compound & symmetry & system & theory & remark & result \\
\hline
Fr$_{2}$KCdF$_{6}$ & I4/m, no. 87 & neutral F vacancy (site 2 of 2), 30-atom simulation cell & GGA-PBEsol & doubtful: a label or description may not fit the structure that was computed & density of electronic states g(E) within roughly 0.4 eV on either side of the Fermi level 0.551 states/eV per atom \\
Ga6AlP7 & I-4m2 & - & SOGGA11-X & - & calculated largest gap near E$_{F}$ 3.924 eV; calculated energy gap between occupied and unoccupied states 3.924 eV \\
Cu$_{2}$Ag$_{3}$CdMg$_{2}$ & C222 & - & r²SCAN & - & Cd–neighbour distance averaged over the 12 closest atoms 2.861 Å \\
MnCrNb$_{2}$(110) surface & Fm$\bar{3}$m & film thickness 6.5 Å & GGA-PBEsol & - & workfunction 4.62 eV \\